Simulation summary

Crystal, Space group, System, Method, Result
Co4AgCu3, I4/mmm, +0.8% uniaxial strain along [001], DFT (PBE), net magnetization 0.89 Bohr magnetons per atom
Sc2AlBiO6, R3, (0001)-plane biaxial strain: +2%, PET-MAD-S 1.6 (machine-learned potential), E_strain 10.52 meV atom⁻¹; average in-plane stress (tensile positive) 7.252 GPa